Compound	Space group	System	Method	Result
diamond cubic silicon	Fd-3m, cubic	point defect Ru_i	r2SCAN meta-GGA	distance from the Ru atom to its nearest neighbour, Si (charge +1) 2.41 Å; distance from the Ru atom to its nearest neighbour, Si (charge 0) 2.42 Å
4H-silicon carbide	-	point defect Ru_C, on the 2a site with 4 Si neighbours at a mean 1.89 Å	r2SCAN meta-GGA	distance from the Ru atom to its nearest neighbour, Si (charge -1) 2.19 Å; displacement of the Ru atom from the lattice site (charge -1) 0.54 Å; distance from the Ru atom to its nearest neighbour, Si (charge -2) 2.20 Å; displacement of the Ru atom from the lattice site (charge -2) 0.60 Å
tetragonal ordered Ge0.25Si0.75	P-4m2, tetragonal	point defect Ru_i, an ordered alloy	HSE06 hybrid DFT	distance from the Ru atom to its nearest neighbour, Si (charge +1) 2.43 Å